Computed values

bare GaAs(110), surface As atom (bonded to 2 Ga and As; 1.0 Å above the adsorbate-free surface's top heavy atom) beside reacted N2O (split into N2 (with no bond to the surface) and O (on Ga)), coverage 0.74 per nm² by HSE06 ΔSCF on r2SCAN+rVV10 geometries (remark: its lab check passed, but had no case like this; its calibration, in a metal, may not carry over; other products may be lower) -> As 3d5/2 binding energy (referenced to the vacuum level of the adsorbate-free surface, calibrated to one measured line) 45.76 eV